Simulation summary

We ran r2SCAN with HSE06 band edges on a Zn vacancy (V$_\text{Zn}$) in strontium zinc sulfide (Sr$_{2}$ZnS$_{3}$) (space group Pnma) and found that its unpaired electrons (charge +2) is 0.00, its unpaired electrons (charge 0) is 0.00, its unpaired electrons (charge -1) is 1 and its unpaired electrons (charge -2) is 0.00. We ran r2SCAN+rVV10 with HSE06 band edges on Cd on the Te site (Cd$_\text{Te}$) in cadmium beryllium telluride (Cd$_{3}$BeTe$_{4}$) (space group I-42m) and found that its unpaired electrons (charge +2) is 0.00, its unpaired electrons (charge +1) is 1, its unpaired electrons (charge 0) is 0.00, its unpaired electrons (charge -1) is 1 and its unpaired electrons (charge -2) is 0.00. We ran r2SCAN with HSE06 band edges on Zr on Sc's site in ScAlCO (space group P63mc) and found that its unpaired electrons (charge +1) is 0.00 and its unpaired electrons (charge 0) is 1. When a Ge vacancy (V$_\text{Ge}$) in AgAlGe$_{2}$O$_{6}$ (space group C2/c) is calculated with r2SCAN with HSE06 band edges (remark: further charges may be stable), the unpaired electrons (charge +1) is 1, the unpaired electrons (charge 0) is 0.00, the unpaired electrons (charge -2) is 0.00 and the unpaired electrons (charge -3) is 1. We ran r2SCAN+rVV10 with HSE06 band edges on a Se atom occupying an As lattice site (Se$_\text{As}$) in K$_{3}$BAs$_{2}$ (space group C2/c) (remark: further charges may be stable) and found that its unpaired electrons (charge +1) is 0.00 and its unpaired electrons (charge 0) is 1. When a Nb atom occupying a Ti lattice site (Nb$_\text{Ti}$) in calcium titanium oxide (Ca$_{2}$TiO$_{4}$) (space group Pnma) is calculated with r2SCAN with HSE06 band edges, the unpaired electrons (charge +1) is 0.00, the unpaired electrons (charge 0) is 1 and the unpaired electrons (charge -1) is 0.00. We ran r2SCAN with HSE06 band edges on an O vacancy (V$_\text{O}$) in brownmillerite-type dicalcium aluminate (direct coordinates 0.01 0.75 0.24, Wyckoff symbol 8c) (remark: further charges may be stable) and found that its unpaired electrons (charge +2) is 0.00, its unpaired electrons (charge +1) is 1 and its unpaired electrons (charge 0) is 0.00. When a S vacancy (V$_\text{S}$) in I-copper tungsten sulfide (space group I-42m) is calculated with r2SCAN+rVV10 with HSE06 band edges, the unpaired electrons (charge +1) is 1, the unpaired electrons (charge 0) is 0.00 and the unpaired electrons (charge -1) is 1. We ran r2SCAN with HSE06 band edges on Si vacancy in FeSi2 (space group Cmce) (site 16g at 0.13 0.23 0.45) (remark: further charges may be stable) and found that its unpaired electrons (charge 0) is 0.00, its unpaired electrons (charge -1) is 1, its unpaired electrons (charge -2) is 2, its unpaired electrons (charge -3) is 1 and its unpaired electrons (charge -4) is 0.00. We ran r2SCAN+rVV10 with HSE06 band edges on a F atom occupying a S lattice site (F$_\text{S}$) in SiSeS (space group P2$_{1}$/c) and found that its unpaired electrons (charge +1) is 0.00, its unpaired electrons (charge 0) is 1 and its unpaired electrons (charge -1) is 0.00. When a P atom occupying a S lattice site (P$_\text{S}$) in HfS$_{3}$ (hafnium trisulfide) (space group P2$_{1}$/m) (Wyckoff position 2e at (0.03, 0.25, 0.83)) is calculated with r2SCAN+rVV10 with HSE06 band edges, the unpaired electrons (charge +3) is 0.00, the unpaired electrons (charge +2) is 1, the unpaired electrons (charge +1) is 0.00, the unpaired electrons (charge 0) is 1 and the unpaired electrons (charge -1) is 0.00. We ran r2SCAN with HSE06 band edges on an O vacancy (V$_\text{O}$) in AlTaO$_{4}$ (aluminum tantalate) (space group I4$_{1}$md) (Wyckoff 8b, (x, y, z) = (0, 0.2, 0.25)) (remark: further charges may be stable) and found that its unpaired electrons (charge +2) is 0.00, its unpaired electrons (charge +1) is 1 and its unpaired electrons (charge 0) is 0.00.